Calculated properties

PBEsol on r2SCAN+rVV10 geometries run on short-circuited ZrB2/wz-Al0.67Sc0.33N/ZrB2 heterostructure (Zr-terminated electrodes, all layers (0001)-oriented), 8 cation planes thick, ordered alloy with zigzag chains of the rarer cation, AlB2-type ZrB2 strained to fit the film, abrupt single-domain model (remark: the same calculation in r2SCAN+rVV10 missed its lab check; carriers spilled into the film in r2SCAN+rVV10, so barriers and fields reflect a pinned band edge, not the interface; includes any change in the interface's bonding) finished: change in the electron barrier on polarization switching (pointing away from the electrode minus toward it) = -1.33 eV
r2SCAN+rVV10 run on initially bare Al(100), after adsorbing 6.3 F per nm², removal of one surface atom as AlF(g), 1.27 nm² cell (remark: not checked against measurements; a rebuilt layer, which a real surface needn't reach; an upper bound) finished: removal energy (at the easiest site found, with any ligands taken from the surface) = 3.14 eV
PBE0-D3(BJ) on r2SCAN+rVV10 geometries run on F-doped silicon oxide (SiOF) with 7 at.% F (amorphous Si36F8O68 model), reaction Si-F + H2 → Si-H + HF of one molecule with one Si-F bond, at one 1.58 Å bond picked as typical, with the attacked Si bonded to F at 1.58, O at 1.60, O at 1.61 and O at 1.61 Å, and the leaving F to 1 Si (remark: the glass is a bond-switching model) finished: calculated gap of the cell at Γ (before the molecule comes) = 8.46 eV, calculated gap of the cell at Γ (with the molecule beside it, before it reacts) = 8.52 eV, calculated gap of the cell at Γ (at the transition state) = 8.43 eV, calculated gap of the cell at Γ (in the product) = 8.51 eV
DFT-r2SCAN run on C dangling bond with three Si back bonds near the interface of SiO2 on 4H-SiC{0001} polar faces, 0.8 Å into the 4H-SiC from interface 2, the C face, (000-1), of 4H-SiC against SiO2, total charge -1, reaction: C-H + H in a bond of the channel → bare C + H2 (remark: one path at one site in one model; the bonds that change differ from those named; an end point may not be fully relaxed; the path dips below its end; the reactants have a lower arrangement; the same calculation in HSE06 missed its lab check) finished: reaction energy (final less initial state) = -2.32 eV
HSE06 on r2SCAN geometries run on amorphous multicomponent oxide with In, Ga and Zn cations in a mole ratio of 2:1:3, Zn atom (neighbours O at 1.92, 1.94 and 2.00 Å; nearest metal Ga at 2.86 Å; 3.33 Å from the defect) at an O vacancy holding one H (charge 0; as H on metal; the missing O was bonded to 1 In and 3 Zn; nearest metals Zn at 1.9 Å, Zn at 2.2 Å, In at 2.2 Å, Zn at 2.4 Å and Zn at 3.2 Å) (remark: not checked against measurements; a learned potential made the glass; it may ionize in a larger cell; the isotropic part lacks core polarization; this form is never the stable one in HSE06) finished: isotropic ⁶⁷Zn hyperfine coupling = 87.0 MHz, principal ⁶⁷Zn hyperfine value (smallest in size) = 77.0 MHz, principal ⁶⁷Zn hyperfine value (middle in size) = 81.0 MHz, principal ⁶⁷Zn hyperfine value (largest in size) = 102 MHz
LAK on r2SCAN geometries run on amorphous In-Zn oxide (In:Zn = 1:2), O atom (bonded to 3 In; to 3 In and 1 Zn without the defect; 3.87 Å from the defect) at an O vacancy (charge +2; the missing O was bonded to 4 In; nearest metals In at 2.1 Å, In at 2.2 Å, In at 2.4 Å, In at 2.8 Å and Zn at 3.0 Å) (remark: such values missed their lab check; a learned potential made the glass; includes a lasting rearrangement of the glass) finished: quadrupole coupling C_Q of ¹⁷O = 3.13 MHz
ωB97M-V/SMD//B3LYP-D4 run on HF2⁻-induced splitting of Zr(OH)3-OZr(OH)3 (ZrO2 model cluster) at its Zr–O bond under aqueous conditions, 3 further explicit waters, etchant at 1 mol/L, a path on which the metal first binds the new group (remark: this method missed its lab check; includes the metal's uptake of water; the metal may hold too few waters; forms with a further bridge, which can be much lower, were left out) finished: electronic energy of the reactant complex relative to the separated reactants = -124.2 kJ/mol, electronic energy of the first transition state relative to the separated reactants (Zr-F forms) = -112.6 kJ/mol, electronic energy of the first intermediate relative to the separated reactants (with the bond whole and a new group other than water on the metal) = -179.8 kJ/mol, electronic energy of the second transition state relative to the separated reactants (Zr-F forms) = -136.9 kJ/mol, electronic energy of the second intermediate relative to the separated reactants (with the bond whole and a new group other than water on the metal) = -219.3 kJ/mol, electronic energy of the third transition state relative to the separated reactants (2 H transfers) = -159.5 kJ/mol
DFT-r2SCAN run on amorphous In-Zn oxide (In:Zn = 2:1), In atom (bonded to 5 O; to 4 O without the defect; 3.57 Å from the defect) at an O vacancy (charge +2; the missing O was bonded to 3 In; nearest metals In at 2.2 Å, In at 2.2 Å, In at 2.8 Å, In at 3.3 Å and In at 3.6 Å) (remark: such values missed their lab check, which had only other elements; a learned potential made the glass; includes a lasting rearrangement of the glass) finished: quadrupole coupling C_Q of ¹¹⁵In = -218 MHz, field-gradient asymmetry η = 0.71
HSE06-D3//r2SCAN+rVV10 run on Zr(NMe2)4 adsorbed on fluorinated β-Ga2O3(010), with 2.9 terminal F and 8.7 bridging F per nm², coverage 0.73 per nm², intact (remark: not checked against measurements; the surface is metastable, as it has a lower form; a bond of the surface opens) finished: adsorption energy (negative if bound) = -3.90 eV
r2SCAN+rVV10 on rescaled r2SCAN geometries run on Cu (Fm-3m, No. 225), He at a vacancy trap site, vacancies in equilibrium, under 1 bar of He, if no compound forms (remark: not checked against measurements) finished: log10 of the solubility in He atoms per host atom (100 °C) = -44.6, log10 of the solubility in He atoms per host atom (400 °C) = -27.3, log10 of the solubility in He atoms per host atom (800 °C) = -19.3
r2SCAN+rVV10//rev-vdW-DF2 run on cleavage of hydrogen from surface-bound C2H5, with C2H4 and H both staying adsorbed, on C54-TiSi2(111) terminated by silicon (remark: the same calculation in rev-vdW-DF2 missed its lab check) finished: activation barrier from the adsorbed reactant = 1.46 eV
rev-vdW-DF2//r2SCAN+rVV10 run on β-ZrF4(-111) surface, reaction Zr(hfac)4* → Zr vacancy + Zr(hfac)4(g) at a top Zr atom (originally bonded to 6 F), 1.80 nm² cell (remark: not checked against measurements; crowded by its periodic images) finished: desorption energy of the etch product = 0.83 eV